DFT results

Compound; Space group; Theory; Average volume per atom [Å³ per atom]
Ta3W6Nb2Mo; Immm; r²SCAN+D3(BJ)-ATM+SOC; 16.5